DFT (PBEsol) run on Cd₃Zn₂HgO₆ (space group C2/m) (remark: doubtful: the cell and its end members may not have kept one structure) finished: energy of mixing from CdHgO2 and CdZnO2 in the R-3m structure = 51.60 meV/atom